First-principles data

Calculations on antiperovskite AlSc3C [Pm-3m, cubic] with rev-vdW-DF2 yield a ΔHf of -0.6 eV atom⁻¹.
Calculations on ilmenite-type magnesium metagermanate with PBEsol yield a C44 of 85.62 GPa, an isotropic Poisson ratio (VRH) of 0.264, a polycrystalline longitudinal sound velocity of 7.947 km/s, an isotropic aggregate VS of 4.502 km/s and a Debye temperature (elastic) of 697.0 K. In experiments on it, the longitudinal speed of sound is 7.97 km/s (ilmenite structure, polycrystal) and the transverse speed of sound is 4.21 km/s (ilmenite structure, polycrystal).
Calculations on β-lithium nitride (-1.5% uniaxial strain along [1-100]) with PBE+D4 yield a strain energy per atom of 0.770 meV atom⁻¹ and a σ_uniaxial (tensile > 0) of -1.906 GPa.
With AM05, we obtain for WGe [P-6m2] a theoretical band gap Eg of 0.0 eV.
With HSE06, we obtain for Al2PAs [P3m1] a theoretical Eg^dir of 2.725 eV.
With LDA, we obtain for cubic boron nitride [F-43m, cubic] (+2% biaxial strain in the (001) plane, other dimensions held) a harmonic mean of the directional hole effective masses of 0.520 mₑ.
Calculations on LiIn2Ge [Fm-3m] with PET-MAD-S 1.6 (machine-learned potential) yield a ΔHf of 0.0 eV atom⁻¹.
With PBEsol, we obtain for pyrite-type magnesium ditelluride a conduction-band effective mass of 0.41 mₑ.